{"formula": "CoPdAgIn", "sg": "No. 47", "case": "+1.5% [001]/[010] shear strain", "xc": "DFT-r2SCAN", "DOS within ~0.2 eV of EF [states/eV per atom]": 0.383, "mean Fermi velocity ⟨vF⟩ [10⁵ m/s]": 6.037, "degree of spin polarisation around EF [%]": -6.52, "maximum local spin moment [μ_B]": 1.925, "strain-induced change in total energy [meV per atom]": 0.488, "τ_shear [GPa]": 0.690}
{"formula": "trigonal barium disilicide", "xc": "DFT-HSE06", "DOS within ~0.2 eV of EF [states/eV per atom]": 0.203, "mean Fermi velocity ⟨vF⟩ [10⁵ m/s]": 6.091}
{"formula": "CoB (cobalt monoboride)", "sg": "No. 62", "case": "(001) in-plane biaxial strain of +1.6%", "xc": "WC", "DOS within ~0.2 eV of EF [states/eV per atom]": 0.249}
{"formula": "Rh2CuGa", "sg": "No. 225", "case": "same cell size and shape as Rh2CuSn", "xc": "DFT (LDA)", "DOS within ~0.2 eV of EF [states/eV per atom]": 1.105, "mean Fermi velocity ⟨vF⟩ [10⁵ m/s]": 3.191}
{"formula": "ScHf3Zr2", "sg": "P-62m", "xc": "DFT-PBEsol", "DOS within ~0.2 eV of EF [states/eV per atom]": 0.672}
{"formula": "MgCuGa", "sg": "P-62m", "xc": "optB86b-vdW", "DOS within ~0.2 eV of EF [states/eV per atom]": 0.335}
{"formula": "Pt2CuAl2", "sg": "P3m1", "case": "on the lattice of Ni2CuAl2", "xc": "MS-PBEl", "DOS within ~0.2 eV of EF [states/eV per atom]": 0.398}
{"formula": "AuAgSb4", "sg": "No. 10", "xc": "optB86b-vdW", "DOS within ~0.2 eV of EF [states/eV per atom]": 0.541}
{"formula": "W4Ru3", "sg": "No. 160", "case": "same cell size and shape as W4Mo3", "xc": "r²SCAN+D3(BJ)-ATM+SOC", "DOS within ~0.2 eV of EF [states/eV per atom]": 0.848}
{"formula": "TiAuZn2", "sg": "No. 216", "xc": "SCAN+rVV10", "DOS within ~0.2 eV of EF [states/eV per atom]": 0.430, "mean Fermi velocity ⟨vF⟩ [10⁵ m/s]": 4.515}
{"formula": "Nb3W5", "sg": "P4/mmm", "xc": "r²SCAN+SOC", "DOS within ~0.2 eV of EF [states/eV per atom]": 0.461}
{"formula": "CuSn4", "sg": "No. 68", "case": "+2% axial strain along [010] at fixed cross-section", "xc": "HISS", "DOS within ~0.2 eV of EF [states/eV per atom]": 0.368, "uniaxial stress (tension positive) [GPa]": 2.151}
{"formula": "LaPtSi", "sg": "No. 109", "case": "(001) biaxial strain, ε∥ = -1.5%, ε⊥ = 0", "xc": "SCAN+rVV10", "DOS within ~0.2 eV of EF [states/eV per atom]": 0.616, "strain-induced change in total energy [meV per atom]": 8.359, "mean in-plane stress σ∥ (positive = tensile) [GPa]": -4.131}
{"formula": "Mg3ZrPd4", "sg": "No. 123", "xc": "BLYP", "DOS within ~0.2 eV of EF [states/eV per atom]": 0.537}
{"formula": "HfAgGa2", "sg": "No. 123", "xc": "DFT-PBEsol", "DOS within ~0.2 eV of EF [states/eV per atom]": 0.320, "mean Fermi velocity ⟨vF⟩ [10⁵ m/s]": 7.143}
{"formula": "BaSr2Y", "sg": "P4/mmm", "xc": "DFT-r2SCAN", "DOS within ~0.2 eV of EF [states/eV per atom]": 1.254, "mean Fermi velocity ⟨vF⟩ [10⁵ m/s]": 1.906, "free-carrier plasma energy averaged over all directions [eV]": 1.961, "in-plane Drude plasma frequency [eV]": 2.157, "intraband plasma energy for polarisation parallel to the c axis [eV]": 1.495, "mean ρ0 × λ over crystal directions [10⁻¹⁶ Ω m²]": 32.36}